DFT results

GeW2 (space group No. 162) by DFT (LDA) → density of states within about 0.2 eV of the Fermi level 0.497 states/eV per atom
FrMnBi (space group P4/nmm), on the lattice of FrMnSb by SCAN0 → calculated smallest direct gap 1.732 eV, largest spin moment on one atom 4.437 μB
O6Sn2Zr (space group No. 162) by GW (G0W0@HSE06) → calculated band gap 5.60 eV
Ag2CrFSe2 (space group No. 59), NM calculation by mBEEF (remark: doubtful: it includes the strain energy of another functional's geometry) → energy relative to the ferromagnetic start 2356 meV per Cr atom
hexagonal La2O3 (space group No. 164), [0001]–[1-100] shear strain: +1.2% by DD-PBE0 → calculated band gap 5.69 eV [measured: unstrained La2O3 (hexagonal, P-3m1): band gap = 5.8 eV]
CuO4S (space group No. 82) by DFT (PBEsol) → largest spin moment on one atom 0.619 μB [measured: CuO4S (CuO4S type, Pnma): ordered moment = 0.8 μB (for Cu, neutron diffraction)]
Al12MoNb2 (space group No. 8) by PET-OMat-S (machine-learned potential) → volume 16.8 Å³ per atom
Sc2Zr2Se3S3 (space group Pm) by r2SCAN+SOC → volume 23.2 Å³ per atom
Fe8Ge3SiZr2 (space group No. 38), NM calculation by DFT (PBEsol) → calculated band gap 0.00 eV
MoV2 (space group No. 194) by DFT (PBEsol) → volume 13.9 Å³ per atom
AgAlGeO4 (space group No. 82), (001)-plane biaxial strain: +2.4% by HLE17 (remark: doubtful) → hole mass (harmonic mean over directions) 4.563 m_e
C4H12CuN2O4 (space group No. 14), pressurized to 0.5 GPa by HSE06+D3 → change in volume -2.515 %
CrNbTaTiW4 (space group No. 166), R-3m ordering, 0% unlike pairs by AM05 (remark: doubtful: it includes the strain energy of another functional's geometry) → energy relative to the R3m order 0.552 meV/atom
B6As5Sb (space group Cm), -1% biaxial strain in the (001) plane by HSE12s → calculated band gap 1.31 eV
BaPRb (space group No. 216) by SCAN → volume 39.4 Å³ per atom
RaO (space group P63mc) by hybrid DFT (HSE06) → volume 28.2 Å³ per atom